formula & symmetry & method & B0 [GPa] \\
\hline
Na3ScIn2S6 & C2/m & PBEsol & 52 \\
TaRuAl2 & I-4m2 & PBEsol & 189 \\